VTaO4 in P21/c by r2SCAN+D3(BJ) (remark: doubtful: it includes the strain energy of another functional's geometry) -> E_f -2.94 eV per atom
Cd3Se2Te in Imm2, no. 44 by HSE06 -> computed minimum vertical band gap 1.297 eV
Fe2PVO7, (010) surface slab, t_film ≈ 8 Å, surface ∥ parent {11-20}_hex by HISS -> net spin moment 0.73 Bohr magnetons per atom
In2Po5 in C2/m, sheet, 2 layers by HSE06+D3 -> electron affinity 3.78 eV
Zr2Si in P31m, no. 157, tin substitutional on silicon (site 1 of 2), substituted fraction x = 1/9 by r2SCAN+SOC -> DOS near EF (about ±0.4 eV) 0.710 states/eV per atom
KTlCl4 in I41/a, no. 88 by PBEsol -> B0 13 GPa
Mg4ZrNb3N8 in R-3m, no. 166 by optB88-vdW -> DOS near EF (about ±0.4 eV) 0.289 states/eV per atom
Hf2PtNiGe2 in Cm, no. 8 by LDA -> computed Eg 0.78 eV
Ru3Co5 in Pmm2, no. 25 by PBEsol+DMFT -> largest local d moment surviving at long times in the paramagnet 0.843 Bohr magnetons, maximum equal-time d-shell moment 1.644 Bohr magnetons, quasiparticle mass enhancement factor m*/mb 2.026
Ga3AlP3As in Pmm2, (010) surface, 9.7 Å film by PBEsol -> surface energy 0.86 J m-2
Sr3CoPtO6 in R-3c, no. 167, gallium substitutional on platinum, substituted fraction x = 1/4 by r2SCAN -> length of lattice vector a 9.597 Å, lattice constant c 11.11 Å, ⟨d⟩ from the doped site to its 6 NNs 2.001 Å, per-atom volume change ΔV/V0 -0.797 %
Sc2IrAl in P4/mmm by BEEF-vdW -> C13 87.86 GPa, C33 130.5 GPa, C44 81.14 GPa, νH 0.361
Sc5Al3 in C2/m, no. 12, gallium substitutional on aluminum (next to 12 Sc), substituted fraction x = 1/12 by r2SCAN+SOC (remark: doubtful: it includes the strain energy of another functional's geometry) -> substitution energy E_sub -0.32 eV
Na5HCl4 in R-3m by r2SCAN -> cell volume per atom 20.5 A^3/atom
ordered HfSe0.5Te1.5 in Pm, no. 6, 2D slab, 3-layer by r2SCAN -> DOS near EF (about ±0.2 eV) 0.106 states/eV per atom
KGaS2 in Pna21, no. 33 by r2SCAN -> me* 0.42 mₑ